formula; space group; system; theory; remark; result
Mn4CoTe6; R-3; -; HSE06 hybrid DFT; -; net magnetic moment 1.73 μB per atom
PdIn; Pm-3m; Mo substituting for Pd, 1 in 16; r2SCAN meta-GGA; -; "lattice constant a 3.269 Å; mean distance from the doped site to its 8 nearest neighbours 2.838 Å; change in volume per atom 0.176 %"
TaIrSi; Pnma; (110) surface, 9.7 Å film; PET-OMAD-S (machine-learned potential); -; surface energy 2.77 J/m²
Pb4Se3Te; P21/m; -; vdW-DF3-opt2; doubtful: it includes the strain energy of another functional's geometry; formation energy -0.52 eV per atom